Formula & Case & Functional & Remark & Initial-state Zn 1s core-level binding energy shift relative to the Zn average in the defect-free film [eV] & Defect-induced initial-state shift in the Zn 1s binding energy of the same atom [eV] \\
\hline
a-InZnO (In:Zn = 2:1) & Zn atom (bonded to 4 O; to 5 O without the defect; 2.87 Å from the defect) at interstitial H (charge -1; as H on metal; nearest metals In at 1.8 Å, In at 2.0 Å, Zn at 2.9 Å, Zn at 3.1 Å and In at 3.4 Å) & DFT-r2SCAN & not checked against measurements; a learned potential made the glass; usually not the lowest form at this charge; without the cell's charged background, about 0.2 eV higher per unit of positive charge; with the core hole its sign may differ & 0.17 & -0.05 \\
amorphous Ga-Zn oxide (Ga:Zn = 1:5) & Zn atom (bonded to 4 O; 2.57 Å from the defect) at interstitial H (charge +1; as a hydroxyl; nearest metals Zn at 2.3 Å, Zn at 2.3 Å, Zn at 2.4 Å, Zn at 2.6 Å and Zn at 2.9 Å) & DFT-r2SCAN & not checked against measurements; a learned potential made the glass; without the cell's charged background, about 0.2 eV higher per unit of positive charge; with the core hole its sign may differ & 0.27 & 0.23 \\
a-InZnO (In:Zn = 1:2) & Zn atom (bonded to 4 O; 3.22 Å from the defect) at an O vacancy (charge +2; the missing O was bonded to 3 In and 1 Zn; nearest metals In at 2.2 Å, Zn at 2.2 Å, In at 2.5 Å, In at 2.5 Å and Zn at 3.2 Å) & DFT-r2SCAN & not checked against measurements; a learned potential made the glass; includes a lasting rearrangement of the glass; without the cell's charged background, about 0.2 eV higher per unit of positive charge; with the core hole its sign may differ & 0.07 & -0.05 \\
a-GaZnO (Ga:Zn = 1:2) & Zn atom (bonded to 4 O; 3.95 Å from the defect) at an O vacancy holding two H (charge 0; as two H on metals; the missing O was bonded to 1 Ga and 3 Zn; nearest metals Zn at 2.0 Å, Ga at 2.2 Å, Zn at 2.3 Å, Zn at 2.3 Å and Ga at 3.3 Å) & DFT-r2SCAN & not checked against measurements; a learned potential made the glass; with the core hole its sign may differ & -0.04 & -0.17 \\